| Crystal | Symmetry | System | Method | Result |
|---|---|---|---|---|
| W$_{2}$O$_{2}$I$_{3}$Br$_{5}$ | P1, No. 1 | - | rVV10 | highest Γ-point phonon frequency of the simulation cell 812.2 1/cm |
| Cu$_{2}$Ga$_{2}$SeTe$_{3}$ | C2, No. 5 | -1.2% equibiaxial strain in (001) | DFT-PBEsol | strain energy 2.162 meV atom⁻¹; average in-plane normal stress (+ tensile, − compressive) -1.149 GPa |
| NiAs-type niobium(II) sulfide | P6$_{3}$/mmc, No. 194 | - | DFT-PBEsol | electronic DOS in a window of about ±0.4 eV centered on the Fermi energy 0.601 states/eV per atom |
| Sc2RuMg | P4/mmm | at 1.5 GPa | PET-OMat-S (machine-learned potential) | volume 20 Å³ per atom |